DFT results

When the reaction C6H6N* + H2O → aniline + OH* at a full inhibitor layer of aniline (bound by aniline + OH* → C6H6N* + H2O; 2.7 per nm²) on a-TiO2 with a surface OH coverage of 4.1 per nm² (1.46 nm² surface unit cell) is calculated with HSE06-D3(BJ)//r2SCAN+rVV10 (remark: r2SCAN+rVV10 missed its lab check on layers' densities and losses; one patch of a glass that a learned potential made), the ΔE_rxn (separated reactants → adsorbed products) is -0.96 eV, the net reaction energy with reactants and products at infinite separation is 0.00 eV and the desorption energy of the gaseous by-product is 0.97 eV.
When a vacancy of O at the 180° domain wall on (11-20) in R3c LiNbO3 (Y wall, defect charge +2, fractional position (0.25, 0.625, 0.875) in the non-polar parent's rhombohedral cell, areal density one defect per 82 Å²) is calculated with LDA on r2SCAN+rVV10 geometries (remark: not checked against measurements; uncorrected for its images' field, which can attract the wall), the energy barrier for the DW to step through the point defect, easy direction of motion is 0.225 eV, the activation energy for the domain wall to step through the defect (harder direction) is 0.230 eV, the highest overall energy barrier for domain-wall motion past the defect in the easier direction is 0.225 eV and the overall activation energy for the domain wall to cross the defect, harder direction is 0.230 eV.
When the reaction O-H* + O-Si(SiCl3)Cl2* → (O)2Si(SiCl3)Cl* + HCl (later ligand exchange; following O-H* + Si2Cl6 → O-Si(SiCl3)Cl2* + HCl; the grafted Si is bonded to one O of the surface; SiCl3 = trichlorosilyl) on OH-terminated amorphous SiO2 (4.1 OH/nm²) (surface cell area 1.45 nm²) is calculated with ωB97M-V//r2SCAN+rVV10 (remark: not checked against measurements; one patch of a glass that a learned potential made), the best-site reaction energy, products separated is 0.87 eV.
When an O atom (neighbours Ga at 1.82 Å (which has 4 O), Zn at 1.92 Å (4 O), In at 2.15 Å (4 O); 2.68 Å from the defect) at an O vacancy (charge +2; the missing O was bonded to 2 Ga and 1 Zn; nearest metals Zn at 2.6 Å, Ga at 3.0 Å, Zn at 3.1 Å, Ga at 3.1 Å and In at 3.1 Å) in amorphous oxide with a metal composition of In:Ga:Zn = 1:1:4 is calculated with r²SCAN (remark: such values missed their lab check; a learned potential made the glass; includes a lasting rearrangement of the glass), the NQCC C_Q for ¹⁷O is 4.60 MHz and the EFG asymmetry parameter η is 0.27.
We ran ωB97X-D3(BJ) on the gas-phase protolysis WH2Cp2 + CH3OH → WH(CH3O)Cp2 + H2 and found that its distance between the newly bonded W and O atoms in the first product is 2.03 angstrom, its Mayer's bond order for the new tungsten-oxygen bond in the first-listed product is 0.84, its Hirshfeld stockholder charge on the first product's tungsten atom is 0.33 e, its newly formed H–H bond length in the second product is 0.76 angstrom and its Mayer bond order between the two newly bonded H atoms of the second product is 1.00.
When the reaction O-H* + Zr(NMe2)4 → O-Zr(NMe2)3* + HNMe2 (Zr(NMe2)4 = tetrakis(dimethylamido)zirconium) at a full inhibitor layer of acetic acid (bound by AcOH + OH* → C2H3O2* + H2O; 4.5 per nm²), less one molecule per cell, on m-ZrO2(-111) hydroxylated with 4.5 bridging OH nm⁻² (1.33 nm² surface unit cell) is calculated with ωB97M-V//r2SCAN+rVV10 (remark: not checked against measurements), the ΔE_rxn (separated reactants → adsorbed products) is -2.02 eV and the net reaction energy with reactants and products at infinite separation is -2.18 eV.
When randomly distributed Ti vacancies in TiAl [P4/mmm] (24% of Ti sites, equivalent to 11.8 per 100 total lattice sites, no thermal vibrations, isotropic average) is calculated with LDA + Kubo-Greenwood on PBEsol geometries (remark: not checked against measurements; the lattice partly rebuilt itself on relaxing; a cell changed shape, which a film might not allow; not fully relaxed), the residual (zero-temperature) resistivity is 201 μΩ·cm and the ρ_res/c (c = defect concentration) is 17 μΩ cm per % of sites.
We ran LAK on r2SCAN geometries on a Ga atom (bonded to 4 O; 2.52 Å from the defect) at an O vacancy (charge +2; the missing O was bonded to 1 In and 2 Ga; nearest metals In at 2.1 Å, Ga at 2.3 Å, Ga at 2.5 Å, Ga at 2.6 Å and Ga at 3.5 Å) in amorphous oxide with a metal composition of In:Ga:Zn = 2:3:1 (remark: such values missed their lab check; a learned potential made the glass) and found that its ⁷¹Ga NMR quadrupolar coupling parameter C_Q is 26.2 MHz.
When rocksalt MgO ((111) film at 0% biaxial strain, space group Fm-3m) is calculated with DD-PBE0 on r2SCAN+rVV10 geometries (remark: not checked against measurements), the calculated electronic band gap is 8.11 eV.
We ran rev-vdW-DF2 on the elementary step SiH3I* + * → SiH2I* + H* on tetragonal WSi2(112) with Si termination (remark: not checked against measurements) and found that its reaction energy for separately adsorbed reactants and products is -1.17 eV.
We ran RPBE at r2SCAN's lattice on the oxygen-hydrogen pair (O_i–H_i) in c-Si (charge +1, Cs symmetry, local vibrational mode: the highest of 4, an asymmetric Si-H-Si stretch) (remark: rough, as the stretch pulls hard on its neighbours) and found that its harmonic vibrational frequency (64-site supercell, single k-point) is 1833 cm^-1.
When the reaction Ru(dmbd)(CO)3 → Ru(dmbd)(CO)2* + CO* (Ru(dmbd)(CO)3 = tricarbonyl(2,3-dimethylbutadiene)ruthenium) at a full inhibitor layer of butanethiol (bound by BuSH → C4H9S* + ½ H2; 6.1 per nm²) on clean Cu(111) surface (at a gas pressure of 10 Pa, in a 1.48 nm² simulation cell) is calculated with transition-state theory on r2SCAN+rVV10 (remark: not checked against measurements; a surface atom is drawn up, over an unknown barrier; from a constrained structure, not a true saddle; the final products' energy is unknown; with estimated vibrations), the log10(r_net / s⁻¹) per site at 150 °C, competing reactions neglected is -58.0, the log10(r_net / s⁻¹) per site at 250 °C, competing reactions neglected is -47.6 and the log10(r_net / s⁻¹) per site at 350 °C, competing reactions neglected is -40.5.
When gaseous AsH(vinyl) (name: hydrido(vinyl)arsenic) is calculated with ωB97M-V//ωB97X-D3(BJ), the ΔE_relax (cation, neutral geometry → cation geometry) is -0.07 eV and the change in anion energy upon geometry optimization from the neutral structure is -0.06 eV.
We ran transition-state theory on RPBE//r2SCAN+rVV10 on the ligand transfer F* + SOCl2 → Cl* + SOFCl, which hands Cl to a top In atom (originally bonded to 3 O and 3 F) on fluorinated bixbyite In2O3(111), with 3.4 F per nm² (1.78 nm² cell) (remark: r2SCAN+rVV10 missed its lab check on barriers; a higher saddle may lie on the way; the barrier may be largely the molecule's release from another site; the products lie above the transition state) and found that its log10 r (r in s⁻¹ per free site) from the gas phase at 1 Torr, 150 °C is -17.2, its log10 r (r in s⁻¹ per free site) from the gas phase at 1 Torr, 250 °C is -13.9 and its log10 r (r in s⁻¹ per free site) from the gas phase at 1 Torr, 350 °C is -11.6.
We ran rev-vdW-DF2 on the reaction Mo(PhEt)* → Mo* + PhEt* on Mo(110) precovered with 8.0 O per nm² (1.12 nm² cell, PhEt: ethylbenzene) (remark: this method puts whole depositions too far uphill; the layer rearranges into a higher form than its reference, and a lower one may exist) and found that its reaction energy for separately adsorbed reactants and products is 0.29 eV.
When the gas-phase dissociative ionization e⁻ + Ni(dmamp)2 → Ni(dmamp)⁺ + dmamp + 2 e⁻ (dmamp: 1-dimethylamino-2-methyl-2-propoxo) is calculated with ωB97M-V//ωB97X-D3(BJ) (remark: not checked against measurements), the 0 K thermochemical limit for the reaction is 10.91 eV.
We ran PBEsol on rescaled r2SCAN geometries on H bound to the Zr vacancy in ZrSi2 [Cmcm] (H coordinated by 1 Si and 1 Zr) (remark: not checked against measurements) and found that its binding energy of interstitial hydrogen to the vacancy excluding ZPE (positive for attraction) is 0.43 eV.
We ran DD-PBE0 on HSE06 geometries on an indium-site vacancy in InGaZnO4 [P2/m] (Ga and Zn ordered in rows, charge -1, spin 1, on the In site with 6 O at a mean 2.19 Å, about C2h symmetry, nucleus: In with 6 O at 2.09 to 2.26 Å, 2.23 Å from the atom with the most spin, mean of 4 alike) (remark: this charge is never the stable one) and found that its NQCC of ¹¹⁵In is 158 MHz and its Voronoi spin population of the atom is -0.005 electrons.
We ran r2SCAN with semicore states on an O atom (bonded to 1 In, 1 Ga and 1 Zn at 1.88 to 2.06 Å) in amorphous oxide with a metal composition of In:Ga:Zn = 2:1:1 (sample 2, generated by quenching, no defect introduced) (remark: such values missed their lab check; a learned potential made the glass) and found that its NQCC C_Q for ¹⁷O is 3.66 MHz.
We ran r²SCAN on 3C-SiC (F-43m) with P on 6.25% of the Si sites (3.0×10²¹ cm⁻³) (periodic array of neutral dopants, at the undoped r2SCAN lattice, no spin-orbit coupling) (remark: the same calculation in HSE06 missed its lab check) and found that its calculated ΔE_g (undoped host, same electron density, jellium background) is -0.027 eV, its m*_e,opt of the undoped host at matched carrier density with jellium compensation is 0.411 m_0 and its unscreened Drude plasma energy with the dopants replaced by jellium at the same free-electron density is 3.18 eV.
We ran PBEsol on an ordered alloy with Ga substituting for 1 of 2 Al atoms in AlN [P6_3mc] (wurtzite-type, uncharged AlGaN2 cell with P3m1 symmetry, Ga ordered into full (0001) monolayers, shear plane (10-10), shear direction [-12-10], stress-free in all other components) (remark: not checked against measurements; earlier instabilities weren't tested) and found that its theoretical shear strength at the first true-stress peak is 18.3 GPa, its γ_eng at τ_peak is 24.5 % and its relative change in theoretical shear strength compared with the undoped material is 8.9 %.
We ran r2SCAN+rVV10//rev-vdW-DF2 on adsorbed Ta(CH3O) on ε-TaN(10-11) (N termination) (remark: the same calculation in rev-vdW-DF2 missed its lab check) and found that its formation energy relative to Ta(s), CH4(g), H2O(g) and H2(g) is 0.03 eV.
We ran HSE06 on Na on Hf's site in monoclinic HfO2 [P21/c] (in its lowest form at each charge) (remark: not checked against measurements) and found that its minimum eigenvalue of the elastic dipole tensor P(q = -3), electron chemical potential at the VBM (positive for a defect that expands the host) is 4.4 eV, its second-largest principal value of the elastic dipole tensor P_ij at q = -3 with the Fermi level at the valence band edge (positive sign for expansion) is 8.9 eV and its maximum principal elastic dipole, charge -3, E_F − E_VBM = 0 (positive for expansion) is 20.4 eV.
When O at a vacancy trap site in W [Pm-3n] (lowest in energy of the symmetry-distinct W sites, O–W coordination number 4) is calculated with r²SCAN, the q_Bader(O) is -1.21 e and the Bader atomic volume of oxygen is 9.5 Å^3.